With HSE06, we obtain for Nb substituting for Ti (next to 3 C and 1 N) in Ti8C3N2 (C2/m) (1 in 16) (remark: doubtful: it includes the strain energy of another functional's geometry) a substitution energy E_sub of 0.44 eV.

Calculations on Te substituting for Se (site 1 of 2) in Pb8S5Se3 (P2/m) (1 in 6) with PET-OMat-S (machine-learned potential) yield a substitution energy E_sub of 0.52 eV.

Calculations on substitutional Zr on the Ti site in TiNb6Ga (Amm2) (1 in 4) with r2SCAN yield a substitution energy E_sub of 0.18 eV.

Calculations on substitutional Ag on the Ni site (9-fold site) in Mg3TiNi4 (P4/mmm) (1 in 16) with r2SCAN-L (remark: doubtful: it includes the strain energy of another functional's geometry) yield a substitution energy E_sub of 0.97 eV.